According to PBEsol+SOC, Hf2MnFeIr2Al2 [P-4m2, #115] has a density of states within about 0.2 eV of the Fermi level of 0.658 states/eV per atom, a largest spin moment on one atom of 0.949 μB and a largest orbital moment on one atom, in size of 0.062 μB. According to MN12-L, Ta2Ir [I4/mmm, #139] (+2% uniaxial strain along [001]) has a density of states within about 0.2 eV of the Fermi level of 0.894 states/eV per atom and a mean Fermi velocity of 4.073 10⁵ m/s. According to PBEsol, SnB2VO6 [R-3, #148] (-1.6% uniaxial strain along [0001]) has a density of states within about 0.2 eV of the Fermi level of 0.504 states/eV per atom, a spin polarisation near the Fermi level of 100 %, a largest spin moment on one atom of 0.849 μB, an energy relative to the unstrained cell of 0.692 meV/atom and a uniaxial stress, positive in tension of -1.287 GPa. According to PBEsol, hcp Ru [P63/mmc] (-1.6% biaxial strain in the (0001) plane) has a density of states within about 0.2 eV of the Fermi level of 0.745 states/eV per atom, a mean Fermi velocity of 7.303 10⁵ m/s and a mean in-plane stress, positive in tension of -12.73 GPa. According to HSE06, NiPd3InSn [P3m1, #156] has a density of states within about 0.2 eV of the Fermi level of 0.333 states/eV per atom. According to PBEsol, CaLaNi2Pb2 [P-3m1, #164] has a density of states within about 0.2 eV of the Fermi level of 0.719 states/eV per atom, a shear modulus (Hill average) of 29.21 GPa, a Young's modulus (Hill average) of 76.45 GPa, an elastic constant C11 of 130.3 GPa, an elastic constant C12 of 78.92 GPa and an elastic constant C13 of 46.36 GPa. According to HSE06, Zr3TiN [Pm-3m, #221] has a density of states within about 0.2 eV of the Fermi level of 0.762 states/eV per atom. At the r2SCAN level, Hf4MoN4 [I4/m, #87] shows a density of states within about 0.2 eV of the Fermi level of 0.179 states/eV per atom, a shear modulus (Hill average) of 156.0 GPa, a Young's modulus (Hill average) of 389.2 GPa, an elastic constant C11 of 471.9 GPa, an elastic constant C12 of 198.9 GPa and an elastic constant C13 of 101.9 GPa. At the r2SCAN level, Ta3Ir4Ag [P4/mmm] shows a density of states within about 0.2 eV of the Fermi level of 0.737 states/eV per atom. According to AM05, Ta3WFe2 [P4/mmm] has a density of states within about 0.2 eV of the Fermi level of 0.798 states/eV per atom, a spin polarisation near the Fermi level of 31.54 % and a largest spin moment on one atom of 0.838 μB. At the PBEsol level, Ag2AuSn4 [R-3m] (at 2.5 GPa) shows a density of states within about 0.2 eV of the Fermi level of 0.415 states/eV per atom. At the SCAN level, VGe2 [P6222] shows a density of states within about 0.2 eV of the Fermi level of 0.622 states/eV per atom. According to PBEsol, iron distannide [I4/mcm, #140] (-2.4% biaxial strain in the (001) plane) has a density of states within about 0.2 eV of the Fermi level of 0.564 states/eV per atom, a spin polarisation near the Fermi level of -38.29 %, a largest spin moment on one atom of 1.446 μB, a magnetocrystalline anisotropy (positive for an easy axis) of -0.237 meV/atom, a magnetocrystalline anisotropy per volume (positive for an easy axis) of -2.174 MJ/m³ and an orbital moment of the most magnetic element of 0.036 μB. Experiment gives unstrained FeSn2 (tetragonal, I4/mcm) an ordered moment of 1.6 μB (for Fe, neutron diffraction). At the HSE06+D3(BJ) level, WHfS4 [Cmm2, #35] shows a density of states within about 0.2 eV of the Fermi level of 0.300 states/eV per atom. At the PBEsol level, cobalt(II) selenide [I4/m, #87] shows a density of states within about 0.2 eV of the Fermi level of 0.768 states/eV per atom. According to LDA (VWN), IrO2 [P42/mnm] has a density of states within about 0.2 eV of the Fermi level of 0.474 states/eV per atom. According to SG4, LuNiIn2 [Cmcm, #63] (+1.2% biaxial strain in the (001) plane) has a density of states within about 0.2 eV of the Fermi level of 0.413 states/eV per atom. At the PBEsol level, Sr4Au3Sb [I4/mmm, #139] (-1% biaxial strain in the (001) plane) shows a density of states within about 0.2 eV of the Fermi level of 0.546 states/eV per atom, an energy relative to the unstrained cell of 1.286 meV/atom and a mean in-plane stress, positive in tension of -0.766 GPa. According to r2SCAN, SrTaB4 [P6/mmm, #191] has a density of states within about 0.2 eV of the Fermi level of 0.253 states/eV per atom. According to HSEsol, WRh3 [P63/mmc] has a density of states within about 0.2 eV of the Fermi level of 0.547 states/eV per atom. At the r2SCAN level, MnFePt2Ni4 [Pmm2, #25] (-1.6% biaxial strain in the (001) plane) shows a density of states within about 0.2 eV of the Fermi level of 0.480 states/eV per atom, a spin polarisation near the Fermi level of -39.36 % and a largest spin moment on one atom of 3.700 μB. At the PBEsol level, Y2WMoGe2C [Cm, #8] (-3% uniaxial strain along [001]) (remark: doubtful: the average over energy may be far from the value at the Fermi level itself, and can even change the other way) shows a density of states within about 0.2 eV of the Fermi level of 0.276 states/eV per atom. At the PBEsol+SOC level, cubic Laves phase YCo2 [Fd-3m, #227] shows a density of states within about 0.2 eV of the Fermi level of 1.325 states/eV per atom, a largest spin moment on one atom of 0.978 μB and a largest orbital moment on one atom, in size of 0.073 μB. According to HSEsol, Co2ZrSi2 [I4/mmm, #139] (+3% biaxial strain in the (100) plane, other dimensions held) has a density of states within about 0.2 eV of the Fermi level of 0.304 states/eV per atom.